Simulation summary

regular Si-Si bond with an added F atom near the SiO2/Si0.75Ge0.25(001) interface, Si0.75Ge0.25 strained to Si, d_int = 1.6 Å (in Si0.75Ge0.25, from interface #1) by r²SCAN (remark: one site in one model; a metastable level in HSE06; its depth differs with its charge; the same calculation in HSE06 missed its lab check) => (+1/0) charge transition level above the VBM of Si0.75Ge0.25 0.50 eV, (0/-1) charge transition level above the VBM of Si0.75Ge0.25 0.12 eV
a-Ga-Zn-O (cation ratio Ga:Zn = 1:2), O atom (bonded to 2 Ga and 2 Zn; 4.00 Å from the defect) at an O vacancy holding one H (charge +1; as H on metal; the missing O was bonded to 1 Ga and 2 Zn; nearest metals Ga at 1.7 Å, Zn at 2.0 Å, Zn at 2.1 Å, Ga at 3.0 Å and Zn at 3.4 Å) by LAK on r2SCAN geometries (remark: such values missed their lab check; a learned potential made the glass) => ¹⁷O quadrupolar coupling constant C_Q 3.44 MHz
amorphous InGaZnO_x (In/Ga/Zn molar ratio 2/1/1), O atom (bonded to 2 In and 1 Ga; 2.97 Å from the defect) at an O vacancy with one H 3.7 Å away (charge -1; as H on metal; the missing O was bonded to 1 In, 1 Ga and 1 Zn; the metals nearest to the vacant site are In at 2.2 Å, In at 2.6 Å, Ga at 3.3 Å, Zn at 3.6 Å and Ga at 3.8 Å) by r²SCAN (remark: not checked against measurements; a learned potential made the glass; it may ionize in a larger cell; metals trap two of the electrons, and in HSE06 such forms are almost never as stable as charge +1; includes a lasting rearrangement of the glass; without the cell's charged background, about 0.2 eV higher per unit of positive charge; with the core hole its sign may differ) => initial-state O 1s core-level binding energy shift relative to the O average in the defect-free film -0.10 eV, defect-induced initial-state shift in the O 1s binding energy of the same atom 0.12 eV
uncovered (0001) face of ruthenium, band of the bend of CH bonded to two C and N (mixed with the rock of CH3 bonded to C; the lower in wavenumber of 2 such; 2 modes per cell) at the reacting site after the step SiH3(NiPr2) → SiH3* + NiPr2*, slab model with a cell area of 1.0 nm² by r2SCAN+rVV10 (remark: the product may have lower forms) => proportion of the band due to the named motion 66 %
wurtzite ZnO containing 8.33 at.% calcium relative to total cations, (0001)-oriented film at -2% biaxial strain, single Zn44Ca4O48 special quasirandom structure, lowest unconstrained polarization-switching path found for 48 formula units by r2SCAN+rVV10 (remark: not checked against measurements) => transition-state energy for polarization switching, relative to the initial polar state 64.9 meV per formula unit
one Ni atom inserted into a silicon-rich a-SiN:H network containing 13% hydrogen, q = +1, EF = Eg/2 above the VBM, average of the lowest-energy sites of all cells by HSE06 on r2SCAN geometries (remark: not checked against measurements; the glass is a bond-switching model; the glass settled further in some cells) => solution energy relative to a free nickel atom -2.20 eV
IrCl(CO)2 + N2O → IrOCl(CO)2 + N2 (O transfer, gas phase) by r2SCAN-D4//ωB97X-D3(BJ) (remark: the same calculation in ωB97M-V missed its lab check on activation energies; strong spin-orbit coupling is left out; a far lower saddle may exist) => 298 K activation enthalpy for the triplet channel measured from the separated-reactant asymptote 174.3 kJ/mol
uncovered (110) face of tungsten, surface W atom (bonded to H and 10 W, and to C of the adsorbate; level with the adsorbate-free surface's top heavy atom; one of 4 alike) beside the adsorbed product of the step ZnEt* → Zn* + Et* (earlier: ZnEt2 dissociates at its bond to Et), areal coverage of 0.88 per square nanometer by r2SCAN on r2SCAN+rVV10 geometries (remark: the product may have lower forms) => Bader effective charge of tungsten in the ground state 0.11 e, Bader atomic charge q(W) in the core-hole final state, hole charge counted -0.46 e, initial-state ΔBE(W 4f7/2) range across like atoms (max − min) 0.10 eV
a-In-Ga-O (cation ratio In:Ga = 3:1), Ga atom (bonded to 6 O; to 5 O without the defect; 2.66 Å from the defect) at interstitial H (charge -1; as a hydroxyl; nearest metals Ga at 2.7 Å, Ga at 2.7 Å, In at 2.8 Å, In at 2.8 Å and Ga at 3.2 Å) by HSE06 on r2SCAN geometries (remark: such values missed their lab check; a learned potential made the glass; metals trap two of the electrons, and in HSE06 such forms are almost never as stable as charge +1; includes a lasting rearrangement of the glass) => ⁷¹Ga QCC (C_Q) -23.2 MHz
Al(NH2)F2···NH3 precursor complex on the gas-phase protolysis pathway to Al(NH2)2F + HF, spin multiplicity 1 by ωB97X-D3(BJ) => H-F bond distance (bond that forms during the reaction) 2.68 Å, H-F Mayer bond order (bond formed by the reaction) 0.00
tetragonal TiAl3 (space group I4/mmm, tetragonal), chromium diffusion by exchange with a vacancy, Cr substituting for Al together with an Al vacancy as the initial state, whose lowest-energy solute-vacancy complex places Cr on an Ti site by r²SCAN (remark: not checked against measurements; the host rearranges differently round the pair and the lone vacancy) => solute–vacancy binding energy (positive = attractive) 0.37 eV
zinc-blende InP, rhodium on the indium site, M_tot = 0 μ_B at q = +2, M_tot = 1 μ_B at q = +1 by r2SCAN + one-dimensional multiphonon theory with HSE06 coupling (remark: such values missed their lab check badly, and real capture can be far faster) => direct multiphonon hole capture cross-section at room temperature, charge state +1 8.6e-16 cm²
SiGe (F-43m) with V on 3.12% of the Ge sites (7.3×10²⁰ cm⁻³), ordered alloy, periodic array of neutral dopants, at the undoped r2SCAN lattice, no spin-orbit coupling by TASK on r2SCAN geometries (remark: not checked against measurements) => mean energy of the second-lowest majority-spin V d level in the valence band (above the valence band edge) -0.480 eV, bottom of the second-lowest majority-spin V d level in the valence band (above the valence band edge) -0.750 eV, top of the second-lowest majority-spin V d level in the valence band (above the valence band edge) -0.230 eV, filling of the second-lowest majority-spin V d level in the valence band 100 %, share on V of the second-lowest majority-spin V d level in the valence band 63 %
reaction cyclo[CCHCHCHCH]* → cyclo[CCCHCHCH]* + H* on Mo/N-terminated β-Mo2N(001) by rev-vdW-DF2 (remark: not checked against measurements) => reaction energy relative to isolated adsorbed species, without coadsorbate interactions -0.08 eV
O vacancy close to the SiO2/Al0.25Ga0.75N interface for the two polar orientations of Al0.25Ga0.75N, 1.1 Å into the amorphous SiO2 from interface 2, the N face, (000-1), of Al0.25Ga0.75N against SiO2, total charge 0, reaction: Si-Si + a free H atom → Si• + H-Si, or a bridge of H by RPBE (remark: one path at one site in one model; not checked against measurements) => forward reaction barrier 0.17 eV, backward barrier 1.37 eV, reaction energy -1.20 eV
a-In-Ga-O (cation ratio In:Ga = 2:1), O atom (bonded to 4 In; 2.63 Å from the defect) at an O vacancy holding one H (charge -1; as H on metal; the missing O was bonded to 4 In; nearest metals In at 2.1 Å, In at 2.2 Å, In at 2.3 Å, In at 2.4 Å and Ga at 2.7 Å) by HSE06 on r2SCAN geometries (remark: such values missed their lab check; a learned potential made the glass; it may ionize in a larger cell; metals trap two of the electrons, and in HSE06 such forms are almost never as stable as charge +1) => ¹⁷O quadrupolar coupling constant C_Q 2.85 MHz
GaN, layered hexagonal, buckling suppressed by constraint, cation-site dopants Ca (16.7%) and Zr (16.7%), epitaxially strained to the (0001) plane of the wurtzite phase at +2% biaxial strain, single Ga32Ca8Zr8N48 SQS by r²SCAN (remark: not checked against measurements) => energy relative to the wurtzite film 250.6 meV per formula unit
amorphous InGaZnO_x (In/Ga/Zn molar ratio 10/1/1), O vacancy (charge +1; the missing O was bonded to 2 In and 1 Ga; nearest metals In at 1.8 Å, In at 2.2 Å, Ga at 2.8 Å, In at 3.2 Å and In at 3.5 Å) by HSE (remark: not checked against measurements; a learned potential made the glass; it may ionize in a larger cell) => excess energy over the mean of the next higher and next lower charge states (positive means never the ground state) 0.92 eV
zinc-blende AlAs (space group F-43m), Be on Al's site next to O on As's site, charge 0, C3v symmetry, local vibrational mode: the 5th highest of 7, in a phonon gap by r²SCAN => fractional contribution of the defect's beryllium atom to the kinetic energy of the mode 0.73, displacement angle θ relative to ⟨111⟩ (defect Be) 0 degrees
an N vacancy near the interface of pseudomorphic Al0.5Ga0.5N on GaN(0001), 3.5 Å into the Al0.5Ga0.5N from interface 1, the Ga face, (0001), of GaN against Al0.5Ga0.5N, at a site bonded to 2 Al + 2 Ga by r²SCAN (remark: one site in one model; the same calculation in HSE06 missed its lab check) => (+3/+1) charge transition level above the VBM of GaN 0.08 eV
amorphous InGaZnO_x (In/Ga/Zn molar ratio 1/3/6), Ga atom (neighbours O at 1.86, 1.88 and 1.91 Å; nearest metal Ga at 2.68 Å; 4.28 Å from the defect) with the most spin in its sphere at an O vacancy holding one H (charge 0; as H on metal; the missing O was bonded to 1 Ga and 3 Zn; nearest metals Zn at 1.5 Å, Ga at 2.0 Å, Zn at 2.5 Å, Ga at 3.1 Å and Zn at 3.1 Å) by HSE06 on r2SCAN geometries (remark: not checked against measurements; a learned potential made the glass; this method's Ga and In couplings were 30 to 70% too small in two measured radicals; the isotropic part lacks core polarization; this form is never the stable one in HSE06) => isotropic average Tr(A)/3 of the ⁶⁹Ga hyperfine tensor 2300 MHz, smallest-magnitude principal value of the ⁶⁹Ga hyperfine tensor 2227 MHz, intermediate-magnitude ⁶⁹Ga A-tensor principal component 2228 MHz, ⁶⁹Ga hyperfine tensor eigenvalue of greatest magnitude 2446 MHz
single Ti adatom on Cu(110) with both in-plane lattice constants reduced by 1.5% by GGA-PBEsol (remark: not checked against measurements) => lowest hopping diffusion barrier 0.130 eV, surface migration energy by the hopping mechanism, second easiest direction 1.734 eV, surface exchange barrier 0.134 eV
antipolar orthorhombic (Pbca) ZrO2 doped with 6.25 cat.% Eu, charge-compensated by oxygen vacancies on 1.56% of the O sites, stress-free, Zr30Eu2O63 SQS supercell, one configuration by r2SCAN+rVV10 => effective coordination number (ECN) of Eu 6.4, average bond length of Eu 2.306 Å, effective coordination number (ECN) of Zr 6.7, average bond length of Zr 2.148 Å, effective coordination number (ECN) of O 3.4, average bond length of O 2.151 Å
InGaZnO4 in the amorphous state, O atom (of those within 4 Å) whose 1s level changes most at an O vacancy (charge +2) by r²SCAN (remark: such values missed their lab check; a learned potential made the glass; some sites include a lasting rearrangement of the glass) => size of the quadrupole coupling C_Q of ¹⁷O, mean over the 11 sites where it's bonded to 1 In, 1 Ga and 2 Zn 2.52 MHz
amorphous Al2O3 between W(110) electrodes with 6.2 more O per nm², W atom (bonded to 2 O at 2.18 to 2.26 Å and 10 W at 2.65 to 3.21 Å; 3.6 Å from the defect's centre; in the electrode's outer plane) at F on O's site (1.8 Å into the amorphous Al2O3 from the electrode's outer plane) in a stack by r2SCAN ΔSCF (remark: atoms' shifts narrowly missed their lab check; one small model of the interface; the stack has a lower, rebuilt form; includes a wider rearrangement of the stack; atoms move off their sites) => XPS binding-energy shift of W 4f from the same atom's defect-free value -0.48 eV
gas-phase formation of Y(SiHCl2)Cl2 and HCl from YCl3 and SiH2Cl2 by silylation by collision-limit rate theory on r2SCAN-D4//ωB97X-D3(BJ) (remark: not checked against measurements; no saddle was found, and the real rate may be far lower; a species has a lower isomer; an atom bridges the metal and another atom in the product) => upper bound on log10 k_HPL at 100 °C (k in cm³/molecule/s) -31.9, upper bound on log10 k_HPL at 200 °C (k in cm³/molecule/s) -27.2, upper bound on log10 k_HPL at 300 °C (k in cm³/molecule/s) -24.1, upper bound on log10 k_HPL at 400 °C (k in cm³/molecule/s) -21.9
cubic GaAs (space group F-43m, cubic), substitutional Au on the Ga site at the Ga-core 90° Shockley partial, Burgers vector 1/6⟨112⟩, line along ⟨110⟩, glide plane (111), core structure: glide set, with the double-period reconstruction, one defect per 16.0 Å of line by r²SCAN (remark: this method missed its lab check in Si) => Eb to the dislocation (Eb > 0 attractive), EF − E_VBM = 0.21 eV 1.68 eV, Eb to the dislocation (Eb > 0 attractive), EF − E_VBM = 0.82 eV 0.71 eV
β-PbF2 (111) surface, ligand transfer F* + SiCl2(CH3)2 → Cl* + SiFCl(CH3)2, which hands Cl to a top Pb atom (originally bonded to 7 F), in-plane supercell area: 1.35 nm2 by rev-vdW-DF2//r2SCAN+rVV10 (remark: r2SCAN+rVV10 missed its lab check on barriers; a barrierless path may exist; a lower path may exist; a more strongly bound state lies off this path) => overall activation energy with desorption included, taken as the largest climb from any state to a later one 0.28 eV
reaction Al(CH3)3* → Al(CH3)2* + CH3* on Al-terminated RuAl(100) precovered with 1.9 dmbd per nm², 1.61 nm² cell, dmbd: 2,3-dimethylbutadiene by RPBE//rev-vdW-DF2 (remark: the clean surface's cell may differ in width) => ΔEa,app (covered − clean), with gas-phase reference states 0.83 eV
α-PbO2-type (TiO2)_16 cell with 2 × In_Ti and 1 × V_O, most stable arrangement identified, cell fully relaxed at 0 GPa by r2SCAN+rVV10 (remark: this method missed its lab check; the rutile cell can't hold a distortion that may lower it; these methods wrongly put other TiO2 phases below rutile; the α-PbO2-type cell's phonons weren't tested) => energy with the rutile phase taken as zero -3.5 meV per formula unit
AlSb (space group F-43m), Co on Al's site, charge -1, 3 unpaired electrons, no free-carrier scattering, 1e20 defects/cm³, 300 K, relaxation-time approximation by r2SCAN + T-matrix and Boltzmann transport (remark: this method missed its lab check on dopants that give free carriers; the defect's scattering is probably a little low; leaves out scattering by the defect's spin or reorientation) => phonon frequency at 50% cumulative lattice thermal conductivity 1.7 THz, phonon mean free path Λ corresponding to a normalized cumulative thermal conductivity of 50% 270 nm
O(2×1)/Mo(110) with threefold-hollow adsorption at θ_O = 0.5, C atom (bonded to 3 H and N; one of 8 alike) of intact adsorbed Hf(NMe2)4, areal coverage of 0.89 per square nanometer by r2SCAN ΔSCF on r2SCAN+rVV10 geometries (remark: not checked against measurements; partly dissociated, with a bond stretched by over 18%; at best metastable, as a reacted form is lower) => initial-state part of the C 1s shift (relative to C bonded to 3 H and N in gaseous Hf(NMe2)4, a mean over 8 such atoms, after adding the adsorbate-free surface's work function) 1.42 eV